Computed values

r²SCAN, initial state alone predicts that monoclinic Ba2Ca(O2)3 (C2/c) (element: O) has an average O 1s binding energy in the initial-state approximation of 528.71 eV and a maximum O 1s BE difference between sites (initial-state estimate) of 0.56 eV.

DFT-r2SCAN predicts that cubic RaSi2S5 (Fd-3m) has a mass per unit volume of 3.47 g/cm3, an energy relative to competing phases of -32 meV atom⁻¹ and a crystal binding energy relative to isolated atoms of 4.46 eV atom⁻¹.

DFT-r2SCAN predicts that tetragonal Mo63Rh9Al8 (P4/mmm) has a modulus of rigidity of 117 GPa and a Young's modulus E of 305 GPa.

r²SCAN+U predicts that monoclinic ZnMnF4 (P21/c) has a mass per unit volume of 4.83 g/cm3 and an energy relative to competing phases of 32 meV atom⁻¹.

DFT-HSE06 predicts that hexagonal RbNbS2 (P63/mmc) has a calculated bandgap of 1.15 eV.

When YAlO3 (Pnma) is measured, the static permittivity is 16 (300 K, at 10 GHz). DFT-r2SCAN gives YAlO3 (P63cm) a static relative permittivity of 11.5.

DFT-r2SCAN predicts that monoclinic NiIn4Nb5O20 (P2/c) has a heat of formation of -2.40 eV atom⁻¹.

In experiments on TaIr3 (Pm-3m), the density is 20.6 g/cm³ (approximate). DFT-r2SCAN gives L12 TaIr3 (Pm-3m) a mass per unit volume of 21.26 g/cm3, an energy relative to competing phases of -160 meV atom⁻¹, a crystal binding energy relative to isolated atoms of 8.05 eV atom⁻¹ and a total DOS at the Fermi energy of 0.28 per eV per atom.

DFT-r2SCAN gives a (1 1 1)-oriented orthorhombic chromium monoboride surface a surface energy per unit area of 2.84 J m-2.

DFT-r2SCAN predicts that orthorhombic YCo4Al (Cccm) has a heat of formation of -0.21 eV atom⁻¹.

DFT-r2SCAN gives interstitial Cu in Mg38HgS39 (P4) a single-atom copper binding energy in the host of 0.28 eV, a V(host + one Cu atom) − V(host) of -10.1 Å3 and a change in the cell's net magnetic moment due to a single copper interstitial of 1 μB.

r²SCAN+U predicts that trigonal CsCuMo2O8 (P-3) has a compression modulus of 19 GPa.

r²SCAN+D4 gives a (0001)-oriented trigonal LiTa2S6 surface (P-31m) a surface energy per unit area of 0.16 J m-2.

DFT-r2SCAN gives a (0 1 1)-oriented orthorhombic BaSiSe3 surface (Pnma) a surface energy per unit area of 0.30 J m-2.

DFT-r2SCAN predicts that the (107) surface of V5W3Re10Al2 (I4/mmm) has a surface energy per unit area of 3.65 J m-2.

DFT-r2SCAN predicts that cubic Pd6Hg2B (Fm-3m) has a magnetization M of 0.00 μ_B/atom.

DFT-r2SCAN gives orthorhombic YCo (Pnma) a mass per unit volume of 5.85 g/cm3, an energy relative to competing phases of 24 meV atom⁻¹, a crystal binding energy relative to isolated atoms of 4.52 eV atom⁻¹ and a total DOS at the Fermi energy of 0.57 per eV per atom.

r²SCAN+rVV10 gives In3Te4Se (R-3m) a modulus of rigidity of 5 GPa and a Young's modulus E of 15 GPa.

r²SCAN+rVV10 gives orthorhombic Be2W3P4N12 (Cmcm) a calculated bandgap of 2.61 eV.

DFT-r2SCAN gives H in an interstitial position in orthorhombic La2Pd (Pnma) a single-atom hydrogen binding energy in the host of 0.75 eV, a V(host + one H atom) − V(host) of 6.4 Å3 and a change in the cell's net magnetic moment due to a single hydrogen interstitial of 0.00 μB.

DFT-r2SCAN gives a (2 1 3)-oriented tetragonal Fe3Co2B3 surface (I-42m) a surface energy per unit area of 2.33 J m-2.

DFT-r2SCAN predicts that monoclinic Cu2MgGeO4 (P2/c) has a modulus of rigidity of 67 GPa and a Young's modulus E of 174 GPa.

r²SCAN+rVV10 predicts that InTe2 (P-3m1) has an atomic volume of 30.1 Å³ per atom.

DFT-r2SCAN predicts that Ta4Pt2C3 (P-3m1) has a modulus of rigidity of 111 GPa and a Young's modulus E of 293 GPa.